Computed values

monoclinic ZrO2 in P21/c, La on Zr's site next to Nb on Zr's site, charge -1, spin 1/2, about C1 symmetry, nucleus: Nb with 7 O at 1.98 to 2.29 Å, part of the defect and with the most spin by PBEsol on HSE06 geometries (remark: transition-metal guests' couplings missed their lab check; the orbital term is left out, and may be large) -> anisotropic hyperfine constant b of ⁹³Nb (A∥ = a + 2b) -84.0 MHz